Formula & Symmetry & Functional & Bulk modulus K [GPa] \\
\hline
BaGeTeO$_{6}$ & P$\bar{6}$c2 & r²SCAN+rVV10 & 110 \\